optB86b-vdW predicts that B1 F4 N1 O2 (R3m, rhombohedral) has a net magnetic moment of 0.0 μB per atom.
r²SCAN predicts that ordered Na0.2Li0.8 (R-3m, rhombohedral) has a net magnetic moment of 0.0 μB per atom.
r2SCAN+rVV10 gives Ca3 Mg2 P8 (C2/m, monoclinic) a net magnetic moment of 0.0 μB per atom.
r²SCAN predicts that PbAlO(BO3) (Pnma) has a net magnetic moment of 0.0 μB per atom.